* YPTeSe<sub>3</sub> [P-1, #2]: r2SCAN+rVV10 shear modulus 10.5 GPa, Young's modulus 27.8 GPa, Poisson ratio 0.32, density 4.86 g/cm³, hydrostatic bulk modulus 23.2 GPa, universal anisotropy index 3.9
* Hf6Sn2C [Fm-3m]: r²SCAN volume 19.7 Å³ per atom